DFT results

formula, space group, case, method, remark, ²⁹Si isotropic hyperfine coupling constant [MHz], ²⁹Si anisotropic hyperfine parameter b (with A∥ = a + 2b) [MHz]
beta-Si3N4, -, "Os-for-Si substitution (Os_Si), charge +2, spin 1, about Cs symmetry, nucleus: Si with 4 N at 1.71 to 1.80 Å, 3.26 Å from the atom with the most spin, mean of 2 alike", DD-PBE0 on HSE06 geometries, the ground state is unsure; the isotropic part lacks core polarization, -5.13, -1.17
c-Si, -, "Bi–vacancy pair (V_Si–Bi_Si), charge -1, spin 1, about C3v symmetry, nucleus: Si with 4 Si at 2.36 Å, 3.91 Å from the atom with the most spin, mean of 3 alike", DD-PBE0 on HSE06 geometries, the isotropic part lacks core polarization, -8.48, -1.44
4H-SiC, P63mc, "Cl-for-C substitution next to an Al-for-Si substitution (Cl_C–Al_Si), 4H polytype, charge -1, spin 1/2, on the hexagonal site of C and the quasi-cubic site of Si, about C1 symmetry, nucleus: Si with 4 C at 1.88 to 1.90 Å, 2.65 Å from the atom with the most spin", r2SCAN on HSE06 geometries, "rough, as it's sensitive to the k-mesh; the isotropic part lacks core polarization", -25.5, -1.04
α-quartz SiO2, P3221, "C on O's site next to interstitial K, charge +1, spin 1, about C1 symmetry, nucleus: Si with 3 O at 1.59 to 1.63 Å and 1 C at 1.82 Å, 1.82 Å from the atom with the most spin", HSE06, the isotropic part lacks core polarization, 30.8, 1.58